* thermal ALD of ZrSi2 on Si-terminated ZrSi2(021) (axes c < a < b) from Zr(CH3)2Cp2, then SiH4, doses: 10 Pa for 2 s then 100 Pa for 10 s, with 5 s purges: a mean-field microkinetic model on rev-vdW-DF2 (worse than guessing on published processes) (remark: this model missed its lab check; the model has no sink for the precursor's carbon, so any that stays limits growth; no growth of ZrSi2, with solid SiC favoured; that may be false, as this functional puts deposition too far uphill) net GPC (Si, 400 °C) 0.0061 atoms/nm², net GPC (Zr, 400 °C) 0.00 atoms/nm²
* thermal ALD of WSi2 on Si-terminated tetragonal WSi2(112) from WCl6, then SiH4, doses: 10 Pa for 2 s then 100 Pa for 10 s, with 5 s purges: a mean-field microkinetic model on r2SCAN+rVV10//rev-vdW-DF2 (worse than guessing on published processes) (remark: this model missed its lab check; some by-products' volatility is assumed; saturation is unsure, as dense layers rebuild the surface; no growth of WSi2; that may be false, as this functional puts deposition too far uphill; the amount may depend on the film's assumed reach) net GPC (Si, 400 °C) 0.027 atoms/nm², net GPC (W, 400 °C) 0.013 atoms/nm²
* thermal ALD of TiSi2 on Si/Ti-terminated C54-TiSi2(131) (axes a < b < c) from TiCpCl3, then SiH3N(CH3)2, doses: 10 Pa for 2 s then 100 Pa for 10 s, with 5 s purges: a mean-field microkinetic model on rev-vdW-DF2 (worse than guessing on published processes) (remark: this model missed its lab check; the model has no sink for the precursor's carbon, so any that stays limits growth; saturation is unsure, as dense layers rebuild the surface; no growth of TiSi2, with solid Si3N4 favoured; that may be false, as this functional puts deposition too far uphill) net GPC (Si, 200 °C) 0.00 atoms/nm², net GPC (Ti, 200 °C) 0.00 atoms/nm²
* thermal ALD of TiSi on Si-terminated TiSi(210) (axes b < c < a) from TiCpCl3, then SiHCl3, then H2, doses: 10 Pa for 2 s then 100 Pa for 10 s then 100 Pa for 10 s, with 5 s purges: a mean-field microkinetic model on rev-vdW-DF2 (worse than guessing on published processes) (remark: this model missed its lab check; the model has no sink for the precursor's carbon, so any that stays limits growth; some by-products' volatility is assumed; no growth of TiSi, with solid TiC favoured; that may be false, as this functional puts deposition too far uphill; the amount may depend on the film's assumed reach; the cycles swing, perhaps falsely, and their mean is taken) net GPC (Si, 400 °C) -0.014 atoms/nm², net GPC (Ti, 400 °C) -0.011 atoms/nm²
* thermal ALD of Ti5Si3 on Si/Ti-terminated Ti5Si3(0001) from Ti(CH3)2Cp2, then SiH3N(CH3)2, doses: 10 Pa for 2 s then 100 Pa for 10 s, with 5 s purges: a mean-field microkinetic model on rev-vdW-DF2 (worse than guessing on published processes) (remark: this model missed its lab check; the model has no sink for the precursor's carbon, so any that stays limits growth; no growth of Ti5Si3, with solid TiC favoured; that may be false, as this functional puts deposition too far uphill) net GPC (Si, 100 °C) 0.00 atoms/nm², net GPC (Ti, 100 °C) 0.00 atoms/nm², net GPC (Si, 200 °C) 0.076 atoms/nm², net GPC (Ti, 200 °C) 0.00 atoms/nm²